According to GGA-PBE, Mg2Zn2TeSe3 (Fmm2, orthorhombic) (-1.5% biaxial strain in the (001) plane) has an a of 8.308 Å, a lattice parameter b of 8.347 Å, a c-axis lattice parameter of 12.21 Å, a mass density of 4.266 g/cm^3, a mean distance to the closest neighbouring atom of 2.539 Å and a distance from zinc to the closest atom in its first coordination shell of 2.489 Å.